First-principles data

substitutional magnesium defect (Mg_In) near the interface of bixbyite In2O3(001) capped with amorphous Al2O3, at a depth of 3.8 Å from interface 1 in bixbyite In2O3; HSE (remark: one site in one model; a metastable level; this method missed its lab check); ε(+1/0) above E_V of bixbyite In2O3 1.28 eV; ε(0/-1) above E_V of bixbyite In2O3 0.74 eV